First-principles data

pair of neutral Ba and Os atoms in vacuum, lowest electronic state found, spin-unrestricted | scalar-relativistic r2SCAN | expectation value of S² (0.4 Å apart) 2.01 | expectation value of S² (0.45 Å apart) 2.00 | expectation value of S² (0.5 Å apart) 2.01 | expectation value of S² (0.6 Å apart) 2.02 | expectation value of S² (0.7 Å apart) 2.01 | expectation value of S² (0.8 Å apart) 1.01
monoclinic Ga2O3, complex of Al substituting for Ga and the O self-interstitial, charge 0, on the Ga site with 6 O at 1.94 to 2.07 Å and the O site with 3 Ga at 1.84 to 1.94 Å | r2SCAN (remark: such values missed their lab check) | initial-state O 1s binding-energy shift from the perfect crystal (one atom 0.9 Å from the defect's centre) 1.58 eV | initial-state O 1s binding-energy shift from the perfect crystal (one atom 1.4 Å from the defect's centre) 0.97 eV | initial-state O 1s binding-energy shift from the perfect crystal (one atom 2.0 Å from the defect's centre) 0.16 eV | initial-state O 1s binding-energy shift from the perfect crystal (one atom 2.1 Å from the defect's centre) -0.07 eV | initial-state O 1s binding-energy shift from the perfect crystal (one atom 2.6 Å from the defect's centre, the lower in value of 2 sorts there) -0.21 eV | initial-state O 1s binding-energy shift from the perfect crystal (one atom 2.6 Å from the defect's centre, the higher in value of 2 sorts there) -0.11 eV
monoclinic P21/c ZrO2 with uncompensated V_O on 1.56% of the O sites, clamped to the polar phase's (111) plane at +2% biaxial strain, in its own lowest orientation, Zr32O63 cell | HSE06 on r2SCAN+rVV10 geometries (remark: not checked against measurements) | computed band gap (counting any defect levels) 2.36 eV
clean C54-TiSi2(001), F atom (bonded to C; F-C 1.35 Å; one of 3 alike) of intact adsorbed hexafluoroacetylacetone (enol), coverage 0.64 per nm² | RPBE ΔSCF on r2SCAN+rVV10 geometries (remark: its lab check passed, but had no case like this; the thin slab distorts; the surface is metastable, as it has a lower form) | core-level F 1s binding energy (from the Fermi level, calibrated to one measured line) 687.97 eV
the gas-phase dissociation HfCpCl2⁻ → HfCl2⁻ + Cp | ωB97M-V//ωB97X-D3(BJ) (remark: not checked against measurements; a ground state's spin is unsure) | dissociation energy at 0 K 4.01 eV
surface reaction Al(CH3)3Br* + TiBr3* → Al(CH3)2Br* + Ti(CH3)Br3* on the Al-terminated γ-TiAl(110) surface | optB88-vdW//rev-vdW-DF2 (remark: this method puts whole depositions too far uphill) | reaction energy (each species adsorbed separately) -0.69 eV
Pbcn SnO2 (110) slab model (α-PbO2 prototype, 5 cation layers, no substrate), indexed on a 4.7 × 5.7 × 5.2 Å cell, bare | one-shot HSE06 on r2SCAN+rVV10 orbitals and geometries (remark: this method missed its lab check; the k-mesh can miss a band edge) | ionisation energy (from the bulk band edge, mean of both faces) 8.77 eV
Ru at the Σ13 (510)[001] symmetric tilt grain boundary in bcc Mo, one solute atom per 0.76 nm² | RPBE (remark: only its sign in r2SCAN was checked against measurements) | Rice-Wang change in the work of separation per solute atom (negative if embrittling) (solute at its most stable site on either fracture surface) -0.34 eV
hydroxylated w-ZnO(0001) with a bridging OH coverage of 5.6 nm⁻², Br atom (bonded to 2 Zn of the surface; accepting an H bond from O) of reacted HBr (split into Br (on Zn) and H (on O)), coverage 0.92 per nm² | r2SCAN ΔSCF on r2SCAN+rVV10 geometries (remark: not checked against measurements; the slab has an unscreened polarization field; other products may be lower) | core-level Br 3d5/2 binding-energy shift (relative to Br bonded to H in gaseous HBr) -5.05 eV | initial-state part of the Br 3d5/2 shift (relative to Br bonded to H in gaseous HBr) -2.44 eV | final-state (screening) part of the Br 3d5/2 shift (relative to Br bonded to H in gaseous HBr) -2.61 eV
one Co atom on free-standing monolayer 1H-MoSe2 with O in place of one Se of the upper face, at the transition state for passing through | r2SCAN+rVV10 | height above the sheet's mid-plane 0.03 Å | Bader charge of Co 0.26 e | Hirshfeld moment of Co 0.92 μB | net spin moment 1 μB | shortest Co-Mo distance 2.21 Å | shortest Co-Se distance 2.43 Å
the (20-21) twin boundary in WC-type WC | PBEsol (remark: not checked against measurements) | work of separation 5.52 J/m²
Pt adatom on free-standing monolayer InSe | rev-vdW-DF2 (remark: not checked against measurements) | binding energy of the free neutral atom to the sheet (positive if bound) 4.28 eV
the reaction CH3CHCH2* → CH3CHCH* + H* on Ru(10-11) | harmonic transition-state theory on rev-vdW-DF2 (remark: this method missed its lab check on barriers) | log10 of the forward rate constant in s⁻¹ (200 °C) 10.8 | log10 of the forward rate constant in s⁻¹ (300 °C) 11.2 | log10 of the forward rate constant in s⁻¹ (400 °C) 11.4 | log10 of the backward rate constant in s⁻¹ (300 °C, per site at unit coverages) 6.9 | log10 of the reaction probability per collision from the gas (300 °C) 0.0
intermediate of the gas-phase ligand exchange Ti(N(CH3)2)4 + AlH3 → TiH(N(CH3)2)3 + AlH2(N(CH3)2), singlet, with both the old and the new bonds | ωB97X-D3(BJ) | entropy at 298 K and 1 bar relative to the separated reactants -175.3 J/(mol K) | Ti-Al distance (additional bond between the two reactants) 2.87 Å | Ti-Al Mayer bond order (additional bond between the two reactants) 0.19 | total Hirshfeld charge on the first reactant's atoms 0.18 e
oxygen vacancy point defect in non-crystalline InGaZnO4, 168-atom sample no. 7 | r2SCAN (remark: a learned potential made the glass; not checked against measurements; the RPA puts such levels lower in energy) | transition level below conduction band (+2/0, between each charge's most stable site) -0.47 eV
hexagonal wurtzite AlN(0001) slab between the O-terminated (101) surfaces of two RuO2 electrodes shorted together, 8 cation planes thick, rutile RuO2 strained to fit the film, single domain | LDA on r2SCAN+rVV10 geometries (remark: the same calculation in r2SCAN+rVV10 missed its lab check; an electrode reconstructed; an interface reacted; includes any change in the interface's bonding) | change in the electron barrier on polarization switching (pointing away from the electrode minus toward it) 1.22 eV